Simulation summary

formula	case	functional	remark	result
(2×1)-reconstructed Si(100) surface with each dimer capped by one NH$_2$ and one H and all NH$_2$ on the same side of the row	band of the Hf-N stretch of N bonded to two C and Hf (mixed with the rock of CH3 bonded to C; rock of CH3 bonded to N; the higher in wavenumber of 2 such; 2 modes per cell) at the reacting site after the step N-H* + Hf(NEtMe)4 → N-Hf(NEtMe)3* + HNEtMe, slab model with a cell area of 1.2 nm²	r²SCAN+rVV10	the product may have lower forms	lower end of the band's harmonic frequency range 550 1/cm; harmonic wave number of the uppermost mode in the band 573 1/cm
Q³ α-cristobalite SiO$_2$(101) surface (4.9 SiOH nm⁻²)	band of the Si-O stretch of OH bonded to Si (mixed with the bend of OH bonded to Si; motion of the slab's own bonds; the lower in wavenumber of 2 such; 2 modes per cell) at the reacting site before the step B-O-H* + HfCl4 → B-O-HfCl3* + HCl (earlier: BCl3 binds at O-H and loses Cl as HCl, then H2O replaces the grafted group's Cl with OH, releasing HCl (twice)), slab model with a cell area of 1.6 nm²	r²SCAN+rVV10	such values missed their lab check in r2SCAN+rVV10	lower end of the band's harmonic frequency range 899 1/cm; harmonic wave number of the uppermost mode in the band 907 1/cm
H/Ge(110) (H-capped everywhere but the reacting site)	band of the Ge-H stretch of GeH bonded to three Ge (3 modes per cell) at the reacting site after the step BH3(g) → BH2* + H* (at two bonded surface atoms (bare Ge and bare Ge)), slab model with a cell area of 1.4 nm²	r²SCAN+rVV10	the product may have lower forms	lower end of the band's harmonic frequency range 2044 1/cm; harmonic wave number of the uppermost mode in the band 2076 1/cm
β-Si3N4(0001) with 6.0 NH2 and 6.0 NH per nm²	band of the antisymmetric C-H stretch of CH3 bonded to O (4 modes per cell) at the reacting site after the step N-H* + SiPh(OMe)3 → N-SiPh(OMe)2* + MeOH, 1.5 nm² cell	r²SCAN+rVV10	such values missed their lab check in r2SCAN+rVV10; the product may have lower forms	lower end of the band's harmonic frequency range 3053 1/cm; harmonic wave number of the uppermost mode in the band 3081 1/cm; harmonic vibrational frequency for an electric field normal to the surface 3080 1/cm; harmonic wavenumber ν̃ probed by an in-plane electric field 3067 1/cm